Computed values

crystal  space group  case  theory  remark  result
Cd3MnTe4  Pmm2  +4.5% biaxial strain in the (001) plane, other dimensions held  PBEsol  -  directional harmonic mean hole mass ⟨1/m_h*⟩⁻¹ 0.227 m0; highest spin moment of any atom 4.243 Bohr magnetons; strain energy E_s 33.44 meV/atom; mean in-plane normal stress in the tension-positive convention 3.295 GPa
Sr2TiSnO6  I4/m  on the lattice of Sr2HfSnO6  PBE  doubtful  directional harmonic mean hole mass ⟨1/m_h*⟩⁻¹ 1.772 m0
ScCu3Se3  R-3  -1.5% biaxial strain in the (0001) plane  PBEsol  -  directional harmonic mean hole mass ⟨1/m_h*⟩⁻¹ 0.275 m0; strain energy E_s 3.768 meV/atom; mean in-plane normal stress in the tension-positive convention -2.215 GPa
In3GaAl2N6  Cm  +2.4% biaxial strain in the (001) plane  r²SCAN  -  directional harmonic mean hole mass ⟨1/m_h*⟩⁻¹ 0.449 m0
LiBiI4  Imma  +1% biaxial strain in the (001) plane, other dimensions held  r²SCAN  -  directional harmonic mean hole mass ⟨1/m_h*⟩⁻¹ 0.826 m0; strain energy E_s 0.519 meV/atom; mean in-plane normal stress in the tension-positive convention 0.258 GPa
Pb2SnTiO6  P4/mmm  -  PBEsol  -  directional harmonic mean hole mass ⟨1/m_h*⟩⁻¹ 0.493 m0; Voigt–Reuss–Hill shear modulus 90.21 GPa; Hill-averaged Young's modulus 231.1 GPa; elastic tensor component C11 299.7 GPa; elastic tensor component C12 120.2 GPa
Li2Sn2O5  Ccc2  +0.5% uniaxial strain along [010]  PBEsol  -  directional harmonic mean hole mass ⟨1/m_h*⟩⁻¹ 3.354 m0; strain energy E_s 0.075 meV/atom; longitudinal stress in uniaxial tension (+) or compression (−) 0.322 GPa
ordered Hf0.25Zr0.75O2  Pmmm  at 6 GPa  r²SCAN  doubtful  directional harmonic mean hole mass ⟨1/m_h*⟩⁻¹ 0.706 m0